| Compound | Symmetry | System | Functional | Remark | Result |
|---|---|---|---|---|---|
| Ir7Pt intermetallic | Fm-3m, no. 225 | neutral iridium-on-platinum antisite defect (IrPt), supercell size: 32 atoms | r²SCAN | - | density of states within about 0.4 eV of the Fermi level 0.976 states/eV per atom |
| ScTi2Ir9 | P4/mmm | - | r²SCAN | - | density of states within about 0.4 eV of the Fermi level 0.806 states/eV per atom |
| MnRh4CuGa2 | P4/mmm | neutral Ga-on-Mn antisite, 32-atom cell | r²SCAN | not the ground state | density of states within about 0.4 eV of the Fermi level 0.628 states/eV per atom; spin polarisation near the Fermi level 12.18 %; net spin moment of the cell 13.73 μB; largest spin moment on one atom 3.954 μB |
| Zr8In2C3N3 | P-3m1, no. 164 | neutral carbon monovacancy (VC) (site 2 of 2), supercell size: 48 atoms | HISS | - | density of states within about 0.4 eV of the Fermi level 0.254 states/eV per atom |
| Y4Rh3Au | P4/mmm | neutral Y vacancy (8-fold site), 32-atom cell | PBEsol | - | density of states within about 0.4 eV of the Fermi level 0.544 states/eV per atom |
| L12 TaIr3 | - | tantalum-site manganese (MnTa), substitution level 1/8 | PBEsol | - | density of states within about 0.4 eV of the Fermi level 0.525 states/eV per atom; spin polarisation near the Fermi level 17.12 %; net spin moment of the cell 3.178 μB; largest spin moment on one atom 3.226 μB |
| A15 Nb3Ge | Pm-3n | Sc substituting for Nb, 8.33% Sc | PBEsol | - | density of states within about 0.4 eV of the Fermi level 1.068 states/eV per atom |
| beta-MoGe2 | - | germanium-site cadmium (CdGe), 5.56% Cd substitution | r2SCAN+SOC | - | density of states within about 0.4 eV of the Fermi level 0.311 states/eV per atom |
| TiMo3Se2Te6 | P3m1, no. 156 | neutral molybdenum monovacancy (VMo) (site 3 of 3), supercell size: 36 atoms | rVV10 | - | density of states within about 0.4 eV of the Fermi level 0.520 states/eV per atom |
| RuPt2CuAl2 intermetallic | P-4m2, no. 115 | - | LDA | - | density of states within about 0.4 eV of the Fermi level 0.717 states/eV per atom |
| TaAu5 | P4/mmm | - | r2SCAN+SOC | - | density of states within about 0.4 eV of the Fermi level 0.427 states/eV per atom |
| zirconium tantalum molybdenum carbide (Zr2Ta2MoC5) | Imm2, no. 44 | - | HSE06 | - | density of states within about 0.4 eV of the Fermi level 0.270 states/eV per atom |
| BaAg3In4 | P4/mmm | Al substituting for In, 6.25% Al | r2SCAN+SOC | - | density of states within about 0.4 eV of the Fermi level 0.428 states/eV per atom |
| Cu3SbSe4 | I-42m, no. 121 | antimony-site sodium (NaSb), substitution level 1/4 | HSE12s | - | density of states within about 0.4 eV of the Fermi level 0.343 states/eV per atom |
| Ti3Cr2C2N3 | R-3m | neutral Cr vacancy, 40-atom cell | r2SCAN+rVV10 | - | density of states within about 0.4 eV of the Fermi level 0.280 states/eV per atom; spin polarisation near the Fermi level 30.58 %; net spin moment of the cell 17.4 μB; largest spin moment on one atom 2.395 μB |
| scandium rhodium nickel boride (ScRh2NiB) | P4/mmm, no. 123 | rhodium-site cobalt (CoRh), substitution level 1/12 | PBEsol | - | density of states within about 0.4 eV of the Fermi level 0.196 states/eV per atom |
| TiW2 | Fd-3m | Hf substituting for Ti, 1 in 8 | r²SCAN | - | density of states within about 0.4 eV of the Fermi level 0.461 states/eV per atom |
| Co3Ni5Ge8 | Pm | In substituting for Ge (site 2 of 8), 1 in 16 | HSE06 | - | density of states within about 0.4 eV of the Fermi level 0.234 states/eV per atom |
| HfIn2 intermetallic | P4/mmm, no. 123 | neutral carbon interstitial defect (C_i), supercell size: 24 atoms | r2SCAN-L | - | density of states within about 0.4 eV of the Fermi level 0.598 states/eV per atom |
| Y2Ir3Ga intermetallic | R-3m, no. 166 | neutral gallium-on-iridium antisite defect (GaIr), supercell size: 24 atoms | r2SCAN-L | doubtful: the average over energy may be far from the value at the Fermi level itself, and can even change the other way | density of states within about 0.4 eV of the Fermi level 0.553 states/eV per atom |
| CrNi5 intermetallic | Amm2, no. 38 | - | PBEsol | - | density of states within about 0.4 eV of the Fermi level 1.616 states/eV per atom; spin polarisation near the Fermi level -7.04 %; largest spin moment on one atom 0.312 μB |
| Hf6Re2WPt3 | Cmmm | - | HSE06 | - | density of states within about 0.4 eV of the Fermi level 0.364 states/eV per atom; energy of mixing from Hf2RePt and Hf2WPt in the P4/mmm structure -0.884 meV/atom |
| lanthanum copper manganese germanide (La2Cu3MnGe4) | C222, no. 21 | germanium-site silicon (SiGe) (site 1 of 3), substitution level 1/12 | PBEsol | - | density of states within about 0.4 eV of the Fermi level 0.435 states/eV per atom; spin polarisation near the Fermi level -12.29 %; net spin moment of the cell 11.16 μB; largest spin moment on one atom 3.337 μB |
| Ta6GaSb | Pm-3 | neutral Sb-on-Ta antisite, 32-atom cell | r²SCAN | - | density of states within about 0.4 eV of the Fermi level 0.699 states/eV per atom |
| tantalum selenide (TaSe2) | P-6m2, no. 187 | - | WC | - | density of states within about 0.4 eV of the Fermi level 0.669 states/eV per atom |
| rock-salt NbC | Fm-3m | P substituting for C, 1 in 27 | HSE06 | - | density of states within about 0.4 eV of the Fermi level 0.301 states/eV per atom |
| niobium molybdenum selenide (NbMoSe4) | R3m, no. 160 | - | GFN1-xTB (tight binding) | doubtful: it relaxed to a cell whose proportions differ from the given one's by over 8% | density of states within about 0.4 eV of the Fermi level 0.605 states/eV per atom |
| Pd8AgZn2 intermetallic | C2/m, no. 12 | - | LDA | - | density of states within about 0.4 eV of the Fermi level 0.820 states/eV per atom |
| Sc2SbS | Pnma, no. 62 | - | SCAN+rVV10 | - | density of states within about 0.4 eV of the Fermi level 0.430 states/eV per atom |
| niobium silicide (NbSi) | P2_13, no. 198 | niobium-site vanadium, substitution level 1/16 | r²SCAN | - | density of states within about 0.4 eV of the Fermi level 0.461 states/eV per atom |
| LaPtPdIn intermetallic | P-6m2, no. 187 | platinum-site silver (AgPt), substitution level 1/8 | MS1 | - | density of states within about 0.4 eV of the Fermi level 0.495 states/eV per atom |
| TiIr2Ga | P4/mmm | - | r2SCAN-L | - | density of states within about 0.4 eV of the Fermi level 0.533 states/eV per atom |